Experimentally, unstrained TiO2 (rutile, P42/mnm) has a highest zone-centre phonon of 826 cm⁻¹ (single crystal, B2g mode). With DFT-r2SCAN, we obtain for rutile (titanium dioxide) (uniaxial [001] strain of +2%) (remark: without LO-TO splitting) a maximum zone-center phonon frequency (no LO-TO splitting) of 812 cm^-1. With optB88-vdW, we obtain for TaSn2S3Se3 (P3m1) a cell volume per atom of 24 Å³ per atom. With DFT-PBE, we obtain for Sr2HfSnO6 (Fm-3m, #225) a calculated minimum direct energy gap of 3.784 eV. With PET-OMat-S (machine-learned potential), we obtain for Al5P4Sb (I-4, #82) a lowest optical-branch frequency at the BZ center (negative for an imaginary mode) of 116.4 cm^-1. With optB86b-vdW, we obtain for molybdenum sulfide selenide (P-6m2, #187) (remark: doubtful: it includes the strain energy of another functional's geometry) an E_f of -0.9 eV atom⁻¹. Calculations on Al3P2As (Pmm2) (+1.2% shear strain between [001] and [100]) with DFT-PBE yield a calculated band gap of 1.3 eV. With AM05, we obtain for LiZn (R-3m) (at 1.5 GPa) a N(E) within ~0.2 eV of E_F of 0.316 states/eV per atom and a Fermi-surface average of v_F of 9.849 10⁵ m/s. Calculations on Ti2YScO6 (P3m1, #156) (pressure: 3 GPa) with DFT-PBE yield a N(E) within ~0.2 eV of E_F of 0.408 states/eV per atom, a spin polarization around the Fermi energy of 94.31 % and a largest local magnetic moment (spin contribution) of 0.906 μ_B. With DFT (LDA), we obtain for CoIn3 (P4_2/mnm, #136) (cell parameters taken from RhIn3) a N(E) within ~0.4 eV of E_F of 0.508 states/eV per atom. With DFT-PBE, we obtain for a two-dimensional structure of TiSn3S7Se an average two-dimensional elastic modulus E_2D of 57.33 N/m. With DFT-PBE, we obtain for YScAlN3 (P3m1, #156) a CBM effective mass of 0.29 m_e. With PET-OMAD-S+D3(BJ) (machine-learned potential), we obtain for Ca3SiSe (Imma, #74) an arithmetic mean of the Voigt and Reuss shear moduli of 17.97 GPa, a Hill-averaged Young's modulus of 46.92 GPa, a ν_H of 0.305, a longitudinal sound speed in the polycrystalline material of 4.937 km/s, a transverse sound velocity v_t of the polycrystalline aggregate of 2.613 km/s and a Θ_D (elastic) of 284.1 K. With HSE06@PBE, we obtain for SnGeSi2O8 (Cmm2, #35) (uniaxial [100] strain of +1.2%) a calculated band gap of 4.3 eV. Calculations on TiPtSe4 (P2/m) (on the lattice of TiPtS4) with PBE+D3(BJ) (remark: doubtful) yield a N(E) within ~0.2 eV of E_F of 0.271 states/eV per atom. With MACE-MPA-0 (machine-learned potential), we obtain for SrNb2O6 (P4/mmm) an E_f of -2.9 eV atom⁻¹. With Stillinger-Weber (force field), we obtain for Zn2SeTe (P3m1, #156) an arithmetic mean of the Voigt and Reuss shear moduli of 32.72 GPa, a Hill-averaged Young's modulus of 86.15 GPa, a structural energy difference relative to the P-4m2 form of 7.89 meV per atom, a ν_H of 0.316, a longitudinal sound speed in the polycrystalline material of 4.722 km/s and a transverse sound velocity v_t of the polycrystalline aggregate of 2.448 km/s. Calculations on CoZnO2 (P3m1, #156) (biaxially strained by -1.2% in the (0001) plane) with DFT-PBEsol (remark: doubtful) yield a N(E) within ~0.4 eV of E_F of 0.554 states/eV per atom and a spin polarization around the Fermi energy of -73.31 %. With DFT-PBE, we obtain for WIrO4 (Pmmm, #47) an E_f of -1.3 eV atom⁻¹. With DFT-r2SCAN, we obtain for FeGeSi (Ima2, #46) (spin-restricted) (remark: doubtful) a N(E) within ~0.4 eV of E_F of 0.781 states/eV per atom. With DFT-PBE, we obtain for CrMoO6 (P4mm, #99) (remark: doubtful: it relaxed to a cell whose proportions differ from the given one's by over 8%) a cell volume per atom of 15 Å³ per atom. With PET-MAD-S 1.6 (machine-learned potential), we obtain for Ta2WCN2 (Pm, #6) (biaxially strained by -1.2% in the (010) plane) a cell volume per atom of 11 Å³ per atom. When ZrSiO4 (phase not stated) is measured, the density is 4.56 g/cm³ (tetragonal). With DFT-PBE, we obtain for zirconium silicate (Fmmm, #69) a ρ_calc of 2.094 g cm⁻³, an average distance from each atom to its closest neighbor of 1.736 angstrom, a unit-cell parameter a of 5.588 angstrom, a unit cell dimension b of 13.64 angstrom, a c of 15.26 angstrom and an average of the 4 shortest interatomic distances from the Zr site of 1.953 angstrom. With PET-OMAD-S (machine-learned potential), we obtain for Pb4CCl4 (I4/mmm, #139) a bulk modulus B_0 of 48 GPa. Calculations on distrontium cuprate (Immm, #71) (uniaxial [010] strain of +1.5%, laterally clamped) with DFT-PBE yield a N(E) within ~0.2 eV of E_F of 0.122 states/eV per atom and a strain energy of 1.567 meV per atom.